crystal	space group	case	method	remark	surface energy [J/m2]
AlTiO3(011)	P-1	-	r2SCAN meta-GGA	-	1.49
Al8Ge(301)	I4/mmm	-	r2SCAN meta-GGA	-	0.84
Ca2PaN3(131)	C2/m	-	r2SCAN meta-GGA	-	0.90
Cu2GaAlTe4(101)	I-4	-	r2SCAN meta-GGA	-	0.41
LuTaOs2(311)	Fm-3m	-	r²SCAN+rVV10	-	3.17
AlSbO4(101)	P-42_1m	-	r2SCAN meta-GGA	-	1.49
Y4Rh3	I-43d	(411) surface	r2SCAN meta-GGA	-	1.28
Pb5Ir3O14(0001)	R-3m	-	r2SCAN meta-GGA	-	0.84
Zn4In6Se13(211)	I-43m	-	r2SCAN meta-GGA	perhaps lowered by a distortion	0.18
Er4Mg7Ge6(100)	C2/m	another cut	r2SCAN meta-GGA	-	0.89
TlPbSbO6(0001)	P312	-	r2SCAN meta-GGA	-	0.69
FeNiSi4(201)	P4/mmm	no spin	r2SCAN meta-GGA	-	1.74
CoPd2Pt2(0001)	R-3m	-	r2SCAN meta-GGA	-	1.32
Ca3(PO4)2	P21/c	(10-1) surface	r2SCAN meta-GGA	-	0.75
Sc3MgCu4(110)	Im-3m	-	r2SCAN meta-GGA	-	1.29
Mg9W12(OH)2S24Br16(0001)	P3	-	r2SCAN meta-GGA	-	0.04
LaP3N6(100)	Pa-3	-	r2SCAN meta-GGA	-	1.44
Au3TaSe4(110)	P-43m	-	r²SCAN+rVV10	-	0.55
La2MnN3(110)	Immm	-	r²SCAN+rVV10	-	1.20
La8Ta6SiTeO32(011)	P1	-	r2SCAN meta-GGA	may be polar	1.14
Ti3Cr2Tc2(01-15)	R-3m	-	r2SCAN meta-GGA	-	2.45
Ba16GdSc15O40(100)	Pm	-	r2SCAN meta-GGA	-	0.89
CaCdSi2P4(210)	Pc	-	r2SCAN meta-GGA	-	0.66
A-type La2O3(01-12)	-	-	r²SCAN+rVV10	-	1.08
TlSr16Bi8Sc6RhO48(-111)	P-1	-	r2SCAN meta-GGA	-	1.23
TaMo5HTe8	P31	(01-12) surface	r2SCAN meta-GGA	-	0.41
Li3B4N4	Immm	(001) surface	r²SCAN+rVV10	-	0.72
Cd2RuCl6(001)	C2/m	-	r²SCAN+rVV10	-	0.11
TaCoSi	F-43m	(111) surface, no spin	r2SCAN meta-GGA	may be polar	2.74
TiCo6Ge6(11-21)	P6/mmm	-	r2SCAN meta-GGA	-	1.71
TlBa6Lu2Ta3O18(0001)	P-3	-	r2SCAN meta-GGA	may be polar	1.37
CaIn2As2(20-21)	P6_3/mmc	-	r²SCAN+rVV10	may be polar	0.88